DFT results

Crystal & Space group & System & Method & Remark & Result \\
\hline
TaHf$_{3}$Se$_{7}$Te & P3m1 & uniaxial strain ε = +3% along [0001] & DFT (PBE) & - & near-Fermi-level density of states (DOS, window half-width ≈ 0.4 eV) 0.276 states/eV per atom \\
TaSiC$_{2}$ & P6$_{3}$mc & - & optB88-vdW & - & near-Fermi-level density of states (DOS, window half-width ≈ 0.4 eV) 0.276 states/eV per atom \\
B$_{2}$NP & P3m1 & external pressure of 2 GPa & rev-vdW-DF2 & doubtful: the average over energy may be far from the value at the Fermi level itself, and can even change the other way & near-Fermi-level density of states (DOS, window half-width ≈ 0.4 eV) 0.234 states/eV per atom \\
MoWTa$_{2}$S$_{8}$ & Pmm2 & -1% (010) biaxial strain & r2SCAN+D3(BJ) & - & near-Fermi-level density of states (DOS, window half-width ≈ 0.4 eV) 0.382 states/eV per atom; strain energy 3.618 meV per atom; mean in-plane stress (negative in compression) -2.976 GPa \\
ordered HfSe$_{1.25}$Te$_{0.75}$ & Cm & Cm-type order, 33% pairs of dissimilar atoms & optB88-vdW & - & near-Fermi-level density of states (DOS, window half-width ≈ 0.4 eV) 0.185 states/eV per atom \\
Hf$_{3}$Al$_{4}$C$_{6}$ & R-3m & -0.75% (0001) biaxial strain & DFT (PBEsol) & - & near-Fermi-level density of states (DOS, window half-width ≈ 0.4 eV) 0.140 states/eV per atom; strain energy 2.093 meV per atom; mean in-plane stress (negative in compression) -3.858 GPa \\
Bi$_{2}$TaSbO$_{10}$ & P4mm & same cell size and shape as TaNb$_{2}$SbO$_{10}$ & DFT (PBE) & - & near-Fermi-level density of states (DOS, window half-width ≈ 0.4 eV) 0.176 states/eV per atom \\
CoIr & R-3m & uniaxial strain ε = +1.2% along [0001] & DFT (PBE) & - & near-Fermi-level density of states (DOS, window half-width ≈ 0.4 eV) 1.271 states/eV per atom; maximum site-projected spin moment 1.516 μ_B \\
W4Mo3N7 & P-6m2 & P-6m2 order with 14% unlike pairs & r2SCAN meta-GGA & - & near-Fermi-level density of states (DOS, window half-width ≈ 0.4 eV) 0.519 states/eV per atom; relative energy taking the P-6m2 atomic ordering with 21% unlike-species pairs as zero 4.798 meV per atom \\
Al$_{2}$V$_{3}$Ti$_{3}$C$_{4}$ & P3m1 & - & DFT (PBE) & - & near-Fermi-level density of states (DOS, window half-width ≈ 0.4 eV) 0.392 states/eV per atom \\
SbB$_{5}$P$_{6}$ & Amm2 & - & PBE+D3(BJ) & - & near-Fermi-level density of states (DOS, window half-width ≈ 0.4 eV) 0.283 states/eV per atom \\
Sn$_{4}$AuPd$_{6}$Ag & C2/m & +2% (001) biaxial strain & DFT (PBE) & - & near-Fermi-level density of states (DOS, window half-width ≈ 0.4 eV) 0.347 states/eV per atom \\
CoPdNi2Si8 & Cm & - & DFT-LDA & - & near-Fermi-level density of states (DOS, window half-width ≈ 0.4 eV) 0.223 states/eV per atom \\
TaAlO$_{4}$ & P-6m2 & - & PBE+rVV10L & doubtful & near-Fermi-level density of states (DOS, window half-width ≈ 0.4 eV) 0.679 states/eV per atom \\
Zr$_{2}$Hf$_{2}$Se$_{5}$Te$_{3}$ & Pm & +2.4% (100) biaxial strain & DFT-LDA & - & near-Fermi-level density of states (DOS, window half-width ≈ 0.4 eV) 0.220 states/eV per atom \\
Co$_{8}$WTi$_{3}$ & R3m & - & MS2 & - & near-Fermi-level density of states (DOS, window half-width ≈ 0.4 eV) 0.955 states/eV per atom; spin polarization near E$_{F}$ 1.98 %; maximum site-projected spin moment 1.089 μ_B \\
normal spinel Ga$_{2}$CuO$_{4}$ & - & - & DFT (PBEsol) & - & near-Fermi-level density of states (DOS, window half-width ≈ 0.4 eV) 0.459 states/eV per atom; spin polarization near E$_{F}$ -74.25 %; maximum site-projected spin moment 0.617 μ_B \\
Pt$_{3}$Zr$_{2}$Ba$_{2}$O$_{8}$ & I4/mmm & - & DFT (PBEsol) & doubtful & near-Fermi-level density of states (DOS, window half-width ≈ 0.4 eV) 0.493 states/eV per atom \\
MoVNb$_{2}$Ta$_{2}$N$_{6}$ & P-6 & +3% uniaxial deformation along [0001], cell otherwise fixed & r2SCAN+rVV10 & - & near-Fermi-level density of states (DOS, window half-width ≈ 0.4 eV) 0.355 states/eV per atom \\
W3ZrGeSi7 & I4mm & on the lattice of W3MoGeSi7 & r2SCAN meta-GGA & - & near-Fermi-level density of states (DOS, window half-width ≈ 0.4 eV) 0.238 states/eV per atom \\
Co$_{6}$HfGe$_{4}$Si$_{2}$ & P-6m2 & +2% (11-20) biaxial strain & revTPSS & - & near-Fermi-level density of states (DOS, window half-width ≈ 0.4 eV) 0.660 states/eV per atom \\
Zr$_{5}$HfN$_{6}$ & P2/m & - & r2SCAN meta-GGA & - & near-Fermi-level density of states (DOS, window half-width ≈ 0.4 eV) 0.305 states/eV per atom \\
Cu$_{2}$FeWSb$_{2}$ & P4mm & uniaxial strain ε = +1.5% along [110] & DFT (PBEsol) & doubtful: the average over energy may be far from the value at the Fermi level itself, and can even change the other way & near-Fermi-level density of states (DOS, window half-width ≈ 0.4 eV) 0.724 states/eV per atom \\
Mo$_{2}$V$_{2}$S$_{5}$Se$_{3}$ & P3m1 & same cell size and shape as W$_{2}$Mo$_{2}$S$_{5}$Se$_{3}$ & PBE+D3(BJ) & - & near-Fermi-level density of states (DOS, window half-width ≈ 0.4 eV) 0.275 states/eV per atom; spin polarization near E$_{F}$ -11.24 %; maximum site-projected spin moment 0.767 μ_B \\
Pd$_{3}$PtTi$_{4}$Si$_{8}$ & Pm & applied [010]–[001] shear of +2.4% & DFT (PBE) & - & near-Fermi-level density of states (DOS, window half-width ≈ 0.4 eV) 0.488 states/eV per atom; strain energy 1.596 meV per atom; shear stress σ$_{s}$ 1.426 GPa \\
W2MoN3 & R32 & R32 order with 67% unlike pairs & r2SCAN meta-GGA & - & near-Fermi-level density of states (DOS, window half-width ≈ 0.4 eV) 0.512 states/eV per atom \\
AgO$_{2}$ & Fd-3m & - & DFT (PBE) & doubtful & near-Fermi-level density of states (DOS, window half-width ≈ 0.4 eV) 1.070 states/eV per atom \\
Pb3H5Br & Cmc21 & at 4.5 GPa & DFT (PBEsol) & - & near-Fermi-level density of states (DOS, window half-width ≈ 0.4 eV) 0.103 states/eV per atom \\
CuInS & Cmme & - & r2SCAN meta-GGA & - & near-Fermi-level density of states (DOS, window half-width ≈ 0.4 eV) 0.198 states/eV per atom \\
Ti$_{3}$ZrSe$_{5}$Te$_{3}$ & P3m1 & - & DFT-LDA & doubtful: the average over energy may be far from the value at the Fermi level itself, and can even change the other way & near-Fermi-level density of states (DOS, window half-width ≈ 0.4 eV) 0.409 states/eV per atom \\
W3AlC2 & P63/mmc & on the lattice of Ta3AlC2 & DFT (PBE) & - & near-Fermi-level density of states (DOS, window half-width ≈ 0.4 eV) 0.681 states/eV per atom \\
Fe$_{2}$CoO$_{4}$ & F-43m & - & DFT (PBEsol) & - & near-Fermi-level density of states (DOS, window half-width ≈ 0.4 eV) 0.974 states/eV per atom; spin polarization near E$_{F}$ -14.96 %; maximum site-projected spin moment 3.377 μ_B \\